DFT results

A neutral B interstitial defect in Ti6NO2 in P-31m, no. 162 (27-atom cell, chemical potentials of the pure elements) was studied in SevenNet-0 (machine-learned potential), where its formation energy equals -0.17 eV. A neutral vacant Rh site (next to 4 Mo and 8 Rh) in Rh2Mo in Cmcm, no. 63 (rhodium-rich, 36 atoms/cell) was studied in HSE06 (remark: doubtful: it includes the strain energy of another functional's geometry), where its formation energy equals 2.75 eV. Neutral antisite Ti on the Co sublattice (next to 5 Co, 1 Ni and 7 Ti) in NiCo6Ti5 in C2/m, no. 12 (24-atom cell, chemical potentials of the pure elements) was studied in SevenNet-0 (machine-learned potential), where its formation energy equals 0.26 eV. Neutral antisite S on the Hf sublattice in a sheet of TiHf2S6 (36-atom cell, chemical potentials of the pure elements) was studied in PBEsol, where its formation energy equals 5.84 eV. Within PET-OMAD-S (machine-learned potential), a neutral vacant La site in Ru2LaSb2 in P4/nmm, no. 129 (30-atom cell, chemical potentials of the pure elements) is found to have a formation energy of 3.90 eV. Within PBEsol, neutral antisite Rh on the Pd sublattice (next to 10 Pd and 2 Rh) in Pd8Rh in I4/mmm, no. 139 (rhodium-rich, 27 atoms/cell) is found to have a formation energy of 0.27 eV. A neutral C interstitial defect in Ir6CrTi in P-6m2, no. 187 (24-atom cell, chemical potentials of the pure elements) was studied in r2SCAN+rVV10 (remark: doubtful: it includes the strain energy of another functional's geometry), where its formation energy equals 1.89 eV. Within r2SCAN+D3(BJ)-ATM+SOC, neutral antisite La on the Y sublattice in GaInYLa in P4mm, no. 99 (32-atom cell, chemical potentials of the pure elements) (remark: doubtful: it includes the strain energy of another functional's geometry) is found to have a formation energy of 0.19 eV. Within r2SCAN+rVV10, a neutral vacant Se site (site 2 of 2) in a sheet of Hf2S3Se (36-atom cell, chemical potentials of the pure elements) (remark: doubtful: it includes the strain energy of another functional's geometry) is found to have a formation energy of 3.69 eV. Within MACE-MPA-0 (machine-learned potential), a neutral vacant Te site (site 4 of 5) in BiLa4Te7 in P-4m2, no. 115 (24-atom cell, chemical potentials of the pure elements) is found to have a formation energy of 3.10 eV. A neutral vacant Ag site (site 1 of 2) in SnPbAg2Cl6 in R3, no. 146 (30-atom cell, chemical potentials of the pure elements) was studied in LDA (remark: doubtful: it includes the strain energy of another functional's geometry), where its formation energy equals 0.77 eV. Within rVV10, a neutral Te vacancy (site 3 of 3) in NbW3S5Te3 in P3m1 (36-atom cell, from the pure elements) is found to have a formation energy of 1.12 eV. Neutral antisite Ta on the Hf sublattice (site 1 of 2) in TaHf3Se8 in P-3m1, no. 164 (36-atom cell, chemical potentials of the pure elements) was studied in optB88-vdW (remark: doubtful: it includes the strain energy of another functional's geometry), where its formation energy equals 2.04 eV. A neutral vacant Si site (site 1 of 7) in GeSi5 in C222, no. 21 (silicon-rich, 48 atoms/cell) was studied in LDA (remark: doubtful: it includes the strain energy of another functional's geometry), where its formation energy equals 3.62 eV. A neutral vacant Ta site (next to 12 Co, 3 Ta and 1 W) in Co8WNbTa2 in P3m1, no. 156 (36-atom cell, chemical potentials of the pure elements) was studied in PBEsol, where its formation energy equals 3.14 eV. A neutral C interstitial defect in Sc3Se in P1, no. 1 (scandium-rich, 32 atoms/cell) was studied in PBEsol (remark: doubtful: it relaxed to a cell whose proportions differ from the given one's by over 8%), where its formation energy equals -0.26 eV. A neutral As vacancy in GaAl3N3As in P3m1 (32-atom cell, from the pure elements) was studied in HSE06 (remark: doubtful: it includes the strain energy of another functional's geometry), where its formation energy equals -0.29 eV. Within r2SCAN, a neutral vacant Ag site (site 2 of 2) in Sn4Ag2Ni3Pd3 in P2/m, no. 10 (24-atom cell, chemical potentials of the pure elements) is found to have a formation energy of 0.28 eV. Within HSE06, a neutral vacant Rh site in AlRh2Sc3 in P4/mmm, no. 123 (24-atom cell, chemical potentials of the pure elements) (remark: doubtful: it includes the strain energy of another functional's geometry) is found to have a formation energy of 3.04 eV. Within PBEsol, a neutral vacant Tl site in TlOsCl6 in R-3m, no. 166 (32-atom cell, chemical potentials of the pure elements) is found to have a formation energy of 2.44 eV. A neutral Ru vacancy (next to 4 Co, 4 Ru and 4 Ta) in Ta2Ru3Co3 in P4mm (32-atom cell, from the pure elements) was studied in PBEsol, where its formation energy equals 2.44 eV. A neutral vacant Ba site (12-fold site) in Nb2Ba3S7 in I4/mmm, no. 139 (24-atom cell, chemical potentials of the pure elements) was studied in MACE-MPA-0 (machine-learned potential), where its formation energy equals 4.52 eV. Neutral antisite Al on the Ga sublattice in AlGaZnSc in Pmmm, no. 47 (32-atom cell, chemical potentials of the pure elements) was studied in SG4, where its formation energy equals 0.22 eV. A neutral vacant Au site (site 3 of 3) in CuAg6Au5 in Immm, no. 71 (36-atom cell, chemical potentials of the pure elements) was studied in LDA (remark: doubtful: it includes the strain energy of another functional's geometry), where its formation energy equals 1.79 eV.